Simulation summary

Q: What does RPA+ on r2SCAN's orbitals give for migration of the germanium interstitial in zincblende zinc monosulfide (charge state 0) (remark: this method missed its lab check)?
A: The barrier to long-range migration in 3D is 0.69 eV.

Q: What does r2SCAN+rVV10 on a learned potential's paths give for Se migration by the vacancy mechanism in alpha-GeSe [Pnma] (charge: -2, path: the easiest)?
A: The migration barrier is 0.70 eV.

Task: estimate the DFT-r2SCAN result for migration of the arsenic interstitial in rocksalt magnesium monoxide (charge state -1) (remark: this method missed its lab check).
Answer: barrier to long-range migration in 3D 1.04 eV

Q: What does DFT-r2SCAN give for vacancy-mediated hafnium diffusion on the tin sublattice in rutile tin(IV) oxide [P4₂/mnm] (charge state -4) (remark: r2SCAN's barrier changed by -0.36 eV from the smaller supercell to the larger, so it may not be converged in the cell's size)?
A: The migration barrier height along [0 0 1] is 3.38 eV, the maximum E_saddle among steps that move the dopant is 2.70 eV and the migration barrier ΔEm in all three dimensions (upper limit) is 3.63 eV.